Calculated properties

With HSE06 on r2SCAN geometries, we obtain for F-43m SiGe with [Tl_Si] = 1.5×10²¹ cm⁻³ (6.25% of Si sites) (ordered alloy, periodic array of neutral dopants, at the undoped r2SCAN lattice, no spin-orbit coupling) (remark: not checked against measurements) an E_VBM − E_F of the pure host at equal hole concentration with a homogeneous compensating background charge of 0.450 eV. With r2SCAN on r2SCAN+rVV10 geometries, we obtain for 2H-MoS2:P (P63/mmc, 6.25% S-site substitution, [P] = 2.3×10²¹ cm⁻³) (bulk layered crystal, periodic array of neutral dopants, at the undoped r2SCAN+rVV10 lattice, no spin-orbit coupling) (remark: not checked against measurements) an E_VBM − E_F of the pure host at equal hole concentration with a homogeneous compensating background charge of 0.700 eV. With r2SCAN on r2SCAN+rVV10 geometries, we obtain for 2H-MoSe2 (P63/mmc) with As on 6.25% of the Se sites (2.0×10²¹ cm⁻³) (bulk layered crystal, periodic array of neutral dopants, at the undoped r2SCAN+rVV10 lattice, no spin-orbit coupling) (remark: not checked against measurements; the sampled k-points may miss some valleys) an E_VBM − E_F of the pure host at equal hole concentration with a homogeneous compensating background charge of 0.464 eV. Calculations on InAs (F-43m) with Cd on 3.12% of the In sites (5.6×10²⁰ cm⁻³) (periodic array of neutral dopants, at the undoped r2SCAN+rVV10 lattice, no spin-orbit coupling) with LAK on r2SCAN geometries (remark: not checked against measurements) yield a Fermi level penetration into the valence band (rigid bands of the pure host, same hole density) of 0.176 eV and a DOS at the Fermi level in the rigid-band approximation (undoped host, same hole density) of 4.9e+21 per eV per cm³. Calculations on F-43m InP with [Mg_In] = 1.2×10²¹ cm⁻³ (6.25% of In sites) (periodic array of neutral dopants, at the undoped r2SCAN+rVV10 lattice, no spin-orbit coupling) with r²SCAN (remark: not checked against measurements) yield an E_V − E_F of 0.252 eV and an ε_c − ε_F of 1.444 eV. With TASK on r2SCAN geometries, we obtain for 3C-SiC (F-43m) with B on 0.926% of the Si sites (4.5×10²⁰ cm⁻³) (periodic array of neutral dopants, at the undoped r2SCAN lattice, no spin-orbit coupling) (remark: not checked against measurements) an E_VBM − E_F of the pure host at equal hole concentration with a homogeneous compensating background charge of 0.068 eV. With TASK on r2SCAN geometries, we obtain for B-doped 4H-SiC (P6₃mc, 1.0×10²¹ cm⁻³, 2.08% of Si sites substituted) (periodic array of neutral dopants, site beside 4 C (hexagonal), at the undoped r2SCAN lattice, site symmetry 3m, no spin-orbit coupling) (remark: not checked against measurements; another form is close in energy, and other methods may prefer it) a Fermi level penetration into the valence band (rigid bands of the pure host, same hole density) of 0.168 eV and a DOS at the Fermi level in the rigid-band approximation (undoped host, same hole density) of 9e+21 per eV per cm³. Calculations on 2H-MoSe2 (P63/mmc) with Ta on 12.5% of the Mo sites (2.0×10²¹ cm⁻³) (bulk layered crystal, periodic array of neutral dopants, at the undoped r2SCAN+rVV10 lattice, no spin-orbit coupling) with TASK on r2SCAN+rVV10 geometries (remark: not checked against measurements; the sampled k-points may miss some valleys) yield an E_VBM − E_F of the pure host at equal hole concentration with a homogeneous compensating background charge of 0.479 eV. With LAK on r2SCAN geometries, we obtain for F-43m InAs containing 2.8×10²⁰ cm⁻³ of Mg_In defects (1.56% of In sites) (periodic array of neutral dopants, at the undoped r2SCAN+rVV10 lattice, no spin-orbit coupling) (remark: not checked against measurements) an E_VBM − E_F of the pure host at equal hole concentration with a homogeneous compensating background charge of 0.111 eV. With r²SCAN, we obtain for diamond (Fd-3m structure) in which boron substitutes for 1.56% of the carbon atoms (2.8×10²¹ impurities per cubic centimeter) (periodic array of neutral dopants, at the undoped r2SCAN lattice, no spin-orbit coupling) (remark: not checked against measurements) an E_VBM − E_F of the pure host at equal hole concentration with a homogeneous compensating background charge of 0.534 eV. With LAK on r2SCAN geometries, we obtain for Si (Fd-3m) with Ga on 1.56% of the Si sites (7.7×10²⁰ cm⁻³) (periodic array of neutral dopants, at the undoped r2SCAN lattice, no spin-orbit coupling) (remark: not checked against measurements) a Fermi level penetration into the valence band (rigid bands of the pure host, same hole density) of 0.254 eV and a DOS at the Fermi level in the rigid-band approximation (undoped host, same hole density) of 4.8e+21 per eV per cm³. With LAK on r2SCAN+rVV10 geometries, we obtain for 2H-phase WS2 (P63/mmc) with 2% V-for-W substitution (dopant concentration 3.7×10²⁰ cm⁻³) (bulk layered crystal, periodic array of neutral dopants, at the undoped r2SCAN+rVV10 lattice, no spin-orbit coupling) (remark: not checked against measurements) an E_VBM − E_F of the pure host at equal hole concentration with a homogeneous compensating background charge of 0.277 eV.